- Cu₄Ni₆LuLa (space group P6/mmm, #191): DFT-LDA (remark: doubtful: it includes the strain energy of another functional's geometry) E_mix (ref. LaNi₃Cu₂ and LuNi₃Cu₂, both P6/mmm) 5.102 meV/atom